Simulation summary

Q: What does PBEsol give for L-Mg₂NF (110) (8.9 Å film)?
A: The surface energy σ is 2.15 J/m2.

Q: What does PBEsol give for CeTiGe (100) [No. 139] (6.0 Å film)?
A: The surface energy σ is 1.57 J/m2.

Q: What does HSE06 give for NbWMo₄ (100) [No. 35] (7.9 Å film) (remark: doubtful: it includes the strain energy of another functional's geometry)?
A: The surface energy σ is 3.64 J/m2.

Task: estimate the PBEsol result for Au₆AgIn₂ (100) [No. 136] (8.9 Å film).
Answer: surface energy σ 1.06 J/m2